First-principles data

At the r2SCAN level, PtV3C (Imma, No. 74) shows a V 3d electron count per atom (filled states) of 3.8, a V 3d-band center vs. EF (occupied states) of -2.28 eV, a Pt 5d electron count per atom (filled states) of 8.9, a Pt 5d-band center vs. EF (occupied states) of -3.75 eV, a C 2p electron count per atom (filled states) of 3.4 and a C 2p-band center vs. EF (occupied states) of -4.49 eV. According to r2SCAN, Ge11Si18As3 (P1, No. 1) has an As 4s electron count per atom (filled states) of 1.6, an As 4s-band center vs. EF (occupied states) of -12.11 eV, an As 4p electron count per atom (filled states) of 3.4 and an As 4p-band center vs. EF (occupied states) of -4.63 eV. At the r2SCAN level, Y3PdPt2Sn3 (P-62m) shows an Y 4d electron count per atom (filled states) of 2.1, an Y 4d-band center vs. EF (occupied states) of -2.73 eV, a Pd 4d electron count per atom (filled states) of 9.2, a Pd 4d-band center vs. EF (occupied states) of -3.89 eV, a Pt 5d electron count per atom (filled states) of 9.0 and a Pt 5d-band center vs. EF (occupied states) of -3.56 eV. According to r2SCAN+rVV10, La3SbN (P4/mbm, No. 127) has a Sb 5p electron count per atom (filled states) of 3.6, a Sb 5p-band center vs. EF (occupied states) of -3.00 eV, a N 2p electron count per atom (filled states) of 3.8 and a N 2p-band center vs. EF (occupied states) of -3.31 eV. According to r2SCAN+rVV10, Na2AcPuSe4 (P2/m) has an Ac 6d electron count per atom (filled states) of 1.8, an Ac 5f electron count per atom (filled states) of 0.5, an Ac 5f-band center vs. VBM (occupied states) of -2.40 eV, a Pu 6d electron count per atom (filled states) of 2.0, a Pu 5f electron count per atom (filled states) of 5.3 and a Pu 5f-band center vs. VBM (occupied states) of -0.68 eV. At the r2SCAN level, Pd2Mg5 (P63/mmc, No. 194) shows a Pd 4d electron count per atom (filled states) of 9.7 and a Pd 4d-band center vs. EF (occupied states) of -3.26 eV. At the r2SCAN level, NaSeO2Br (P21/m, No. 11) shows a Se 4p electron count per atom (filled states) of 2.1, a Se 4p-band center vs. VBM (occupied states) of -5.62 eV, a Br 4p electron count per atom (filled states) of 5.7, a Br 4p-band center vs. VBM (occupied states) of -0.77 eV, an O 2p electron count per atom (filled states) of 4.7 and an O 2p-band center vs. VBM (occupied states) of -3.66 eV. At the r2SCAN level, LiH3As2O7 (C2/m, No. 12) shows an O 2p electron count per atom (filled states) of 5.0 and an O 2p-band center vs. VBM (occupied states) of -2.42 eV. According to r2SCAN, SrCa5S6 (C2/m) has a S 3p electron count per atom (filled states) of 5.5 and a S 3p-band center vs. VBM (occupied states) of -1.35 eV. According to r2SCAN, Ti3Hf2N4 (P-3m1, No. 164) has a Hf 5d electron count per atom (filled states) of 2.4, a Hf 5d-band center vs. EF (occupied states) of -4.78 eV, a Ti 3d electron count per atom (filled states) of 2.6, a Ti 3d-band center vs. EF (occupied states) of -2.45 eV, a N 2p electron count per atom (filled states) of 4.2 and a N 2p-band center vs. EF (occupied states) of -5.55 eV. At the r2SCAN+U level, V2O3F3 (P1) shows a V 3d electron count per atom (filled states) of 2.8, a V 3d-band center vs. VBM (occupied states) of -4.00 eV, an O 2p electron count per atom (filled states) of 4.6, an O 2p-band center vs. VBM (occupied states) of -3.37 eV, a F 2p electron count per atom (filled states) of 5.6 and a F 2p-band center vs. VBM (occupied states) of -4.41 eV. At the r2SCAN level, Zn3Ti4Zr2C3 (C2/c, No. 15) shows a C 2p electron count per atom (filled states) of 3.3 and a C 2p-band center vs. EF (occupied states) of -3.35 eV. At the r2SCAN+rVV10 level, La6PtAs2Se3 (C2/m) shows a La 5d electron count per atom (filled states) of 2.0, a La 5d-band center vs. EF (occupied states) of -2.87 eV, a La 4f electron count per atom (filled states) of 0.2, a La 4f-band center vs. EF (occupied states) of -2.53 eV, a Pt 5d electron count per atom (filled states) of 8.9 and a Pt 5d-band center vs. EF (occupied states) of -3.58 eV. According to r2SCAN+U+rVV10, NiK3Rb3Br8 (R-3m, No. 166) has a Rb 4p electron count per atom (filled states) of 6.0, a Rb 4p-band center vs. VBM (occupied states) of -9.13 eV, a K 3p electron count per atom (filled states) of 6.0, a K 3p-band center vs. VBM (occupied states) of -11.79 eV, a Ni 3d electron count per atom (filled states) of 8.3 and a Ni 3d-band center vs. VBM (occupied states) of -3.02 eV. According to r2SCAN, SnZn2BaGe (I4mm, No. 107) has a Sn 5p electron count per atom (filled states) of 3.8, a Sn 5p-band center vs. EF (occupied states) of -2.75 eV, a Ge 4s electron count per atom (filled states) of 1.7, a Ge 4s-band center vs. EF (occupied states) of -8.69 eV, a Ge 4p electron count per atom (filled states) of 3.8 and a Ge 4p-band center vs. EF (occupied states) of -2.86 eV. According to r2SCAN, Ni5LaP2 (Immm, No. 71) has a P 3p electron count per atom (filled states) of 3.8 and a P 3p-band center vs. EF (occupied states) of -5.25 eV. At the r2SCAN level, CuPd6Mg (P4/mmm, No. 123) shows a Pd 4d electron count per atom (filled states) of 9.4, a Pd 4d-band center vs. EF (occupied states) of -2.63 eV, a Cu 3d electron count per atom (filled states) of 9.8 and a Cu 3d-band center vs. EF (occupied states) of -2.15 eV. According to r2SCAN, Zn3AuTi4 (Pmma, No. 51) has a Ti 3d electron count per atom (filled states) of 3.1, a Ti 3d-band center vs. EF (occupied states) of -1.51 eV, an Au 5d electron count per atom (filled states) of 9.5, an Au 5d-band center vs. EF (occupied states) of -5.39 eV, a Zn 3d electron count per atom (filled states) of 9.9 and a Zn 3d-band center vs. EF (occupied states) of -7.31 eV. At the r2SCAN+rVV10 level, Cs10Po4S (I4/m, No. 87) shows a Cs 5p electron count per atom (filled states) of 6.0, a Cs 5p-band center vs. VBM (occupied states) of -8.67 eV, a Po 6p electron count per atom (filled states) of 5.3, a Po 6p-band center vs. VBM (occupied states) of -0.27 eV, a S 3p electron count per atom (filled states) of 5.4 and a S 3p-band center vs. VBM (occupied states) of -0.41 eV. According to r2SCAN, IrTi3 (Fm-3m, No. 225) has a Ti 3d electron count per atom (filled states) of 2.9, a Ti 3d-band center vs. EF (occupied states) of -1.75 eV, an Ir 5d electron count per atom (filled states) of 7.9 and an Ir 5d-band center vs. EF (occupied states) of -3.51 eV. According to r2SCAN, In5TlS7 (P21/m, No. 11) has a S 3p electron count per atom (filled states) of 4.6 and a S 3p-band center vs. VBM (occupied states) of -2.76 eV. At the r2SCAN level, Mg2La (P63/mmc, No. 194) shows a La 5d electron count per atom (filled states) of 2.8, a La 5d-band center vs. EF (occupied states) of -1.09 eV, a La 4f electron count per atom (filled states) of 0.1 and a La 4f-band center vs. EF (occupied states) of -0.56 eV. At the r2SCAN+rVV10 level, KMgAuTe2 (Cmme) shows a K 3p electron count per atom (filled states) of 6.0, a K 3p-band center vs. VBM (occupied states) of -14.16 eV, an Au 5d electron count per atom (filled states) of 9.8, an Au 5d-band center vs. VBM (occupied states) of -3.00 eV, a Te 5s electron count per atom (filled states) of 1.9 and a Te 5s-band center vs. VBM (occupied states) of -10.50 eV. According to r2SCAN, PtPdNb2 (Cmmm, No. 65) has a Nb 4d electron count per atom (filled states) of 4.2, a Nb 4d-band center vs. EF (occupied states) of -2.38 eV, a Pd 4d electron count per atom (filled states) of 9.1, a Pd 4d-band center vs. EF (occupied states) of -3.76 eV, a Pt 5d electron count per atom (filled states) of 8.8 and a Pt 5d-band center vs. EF (occupied states) of -4.12 eV. At the r2SCAN level, CsScSn2F8 (P-1) shows a Cs 5p electron count per atom (filled states) of 6.0, a Cs 5p-band center vs. VBM (occupied states) of -6.66 eV, a Sc 3d electron count per atom (filled states) of 1.0, a Sc 3d-band center vs. VBM (occupied states) of -4.73 eV, a Sn 5s electron count per atom (filled states) of 1.6 and a Sn 5s-band center vs. VBM (occupied states) of -3.40 eV. At the r2SCAN+rVV10 level, C18H19BrO2 (P21, No. 4) shows a Br 4p electron count per atom (filled states) of 5.1 and a Br 4p-band center vs. VBM (occupied states) of -2.44 eV. At the r2SCAN level, MgAg6Ga (P-1) shows an Ag 4d electron count per atom (filled states) of 9.8, an Ag 4d-band center vs. EF (occupied states) of -5.00 eV, a Ga 4s electron count per atom (filled states) of 1.6, a Ga 4s-band center vs. EF (occupied states) of -6.07 eV, a Ga 4p electron count per atom (filled states) of 2.6 and a Ga 4p-band center vs. EF (occupied states) of -3.14 eV. According to r2SCAN, LiAgSb2Se4 (P2/m) has an Ag 4d electron count per atom (filled states) of 9.9, an Ag 4d-band center vs. VBM (occupied states) of -4.07 eV, a Sb 5s electron count per atom (filled states) of 2.0, a Sb 5s-band center vs. VBM (occupied states) of -8.85 eV, a Sb 5p electron count per atom (filled states) of 2.4 and a Se 4p electron count per atom (filled states) of 4.7. According to r2SCAN+U, Ba3Fe2AlO9 (P-3m1) has an O 2p electron count per atom (filled states) of 5.1 and an O 2p-band center vs. EF (occupied states) of -1.98 eV. According to r2SCAN, Sr3Ni4Cu2P6 (Immm) has a Ni 3d electron count per atom (filled states) of 8.9, a Ni 3d-band center vs. EF (occupied states) of -2.28 eV, a Cu 3d electron count per atom (filled states) of 9.7, a Cu 3d-band center vs. EF (occupied states) of -3.76 eV, a P 3p electron count per atom (filled states) of 4.1 and a P 3p-band center vs. EF (occupied states) of -4.03 eV. According to r2SCAN, GaCd2AgS4 (Pmn21, No. 31) has a Ga 4p electron count per atom (filled states) of 1.7, a S 3p electron count per atom (filled states) of 5.0 and a S 3p-band center vs. VBM (occupied states) of -2.52 eV. According to r2SCAN, GaZnPdRu (Pmmm, No. 47) has a Ga 4s electron count per atom (filled states) of 1.1, a Ga 4s-band center vs. EF (occupied states) of -7.26 eV, a Ga 4p electron count per atom (filled states) of 2.3 and a Ga 4p-band center vs. EF (occupied states) of -3.94 eV.